Computed values

At the r2SCAN+rVV10 level, the (110) surface of Mg9Sb4As2 (C2/m) shows a surface energy of 0.65 J/m².
According to r2SCAN, Al$_3$Fe$_2$Th (Cmmm) has a largest atomic moment of 2.43 μB, a magnetisation of 0.00 T, a size of the spin polarisation at Fermi level of 0.00 % and a lead of parallel spins over the best other order of -20 meV per magnetic atom.
According to r2SCAN, Si2CNF (P3m1) has a volume of 11.3 Å³ per atom.
According to r2SCAN+U, FeMgO$_2$ (Fddd) has a net magnetic moment of 0.00 μB per atom.